First-principles data

| Crystal | Space group | Case | Method | Remark | Result |
|---|---|---|---|---|---|
| monolayer HfSe2 on a polar monolayer of α-In2Se3-type In2S3 | - | 1×1 on 1×1 cells, the polar layer strained to fit, as the polar layer's dipole switches from away from HfSe2 to toward it | optB86b-vdW | not checked against measurements; rough, as the gap is nearly or fully closed; sensitive to the choice of valence shells | change in energy 0.75 meV/Å² |
| single Ir adatom on the clean (0001) surface of α-quartz SiO₂, reconstructed into siloxane bridges | - | - | transition-state theory on r²SCAN+rVV10 | this method missed its lab check on barriers; it may desorb before it hops | rate per path of hopping in the easiest direction (25 °C) 2.1e-07 s⁻¹; rate per path of hopping in the easiest direction (100 °C) 0.0018 s⁻¹; rate per path of hopping in the easiest direction (250 °C) 52 s⁻¹; rate per path of hopping in the easiest direction (400 °C) 16000 s⁻¹ |
| WC | P6̄m2 | N at a vacancy trap on the W sublattice, N next to 5 W and 1 C, host C displaced off the lattice sites, including the vacancy's formation, N taken from N2 gas, removed W referred to the pure element | r²SCAN+rVV10 on rescaled r²SCAN geometries | not checked against measurements | solution energy (without zero-point energy) 5.88 eV; solution energy (with zero-point energy from r2SCAN) 5.91 eV |
| TaH₂F₃···SiH₃F product complex formed by gas-phase ligand exchange between TaHF₄ and SiH₄ | - | singlet | ωB97X-D3(BJ) | - | Si-F distance (bond that the reaction forms) 1.65 Å; Si-F Mayer bond order (bond that the reaction forms) 0.88 |
| GaP | F-43m | As on Ga's site at the P core of the 90° Shockley partial, Burgers vector 1/6⟨112⟩, line along ⟨110⟩, glide plane (111), core structure: glide set, with the double-period reconstruction, one defect per 15.4 Å of line | r²SCAN | this method missed its lab check in Si; includes the potential of a charged line, which depends on the cell | binding energy to the dislocation (positive if they attract, Fermi level 0.45 eV above the valence band) 0.89 eV; binding energy to the dislocation (positive if they attract, Fermi level 1.15 eV above the valence band) 2.20 eV |
| amorphous In-Ga-Zn oxide (In:Ga:Zn = 2:1:3) | - | Zn atom (bonded to 4 O; 3.66 Å from the defect) at an O vacancy holding one H (charge -1; as H on metal; the missing O was bonded to 2 In and 2 Zn; nearest metals In at 2.2 Å, In at 2.3 Å, Zn at 2.4 Å, Ga at 2.9 Å and Zn at 3.0 Å) | LAK on r²SCAN geometries | such values missed their lab check; a learned potential made the glass; it may ionize in a larger cell; metals trap two of the electrons, and in HSE06 such forms are almost never as stable as charge +1 | quadrupole coupling C_Q of ⁶⁷Zn -26.3 MHz |
| one Mg dopant at a first-layer Mo lattice site of the Mo(111) slab | - | - | r²SCAN+rVV10 on rescaled rev-vdW-DF2 geometries | the same calculation in rev-vdW-DF2 missed its lab check on pure metals | substitution energy (Mg taken from solid Mg, Mo returned to solid Mo) -0.99 eV; segregation energy (from the like site 5.2 Å deep, negative if this site is favored) -2.40 eV |
| bixbyite In2O3 | Ia-3 | Mo on In's site, charge +1, spin 1, on the In site with 6 O at a mean 2.19 Å, about C2 symmetry, nucleus: Mo with 6 O at 2.01 to 2.16 Å, part of the defect and with the most spin | HSE06 | not checked against measurements | quadrupole coupling eQVzz/h of ⁹⁵Mo 7.55 MHz; field-gradient asymmetry η 0.33 |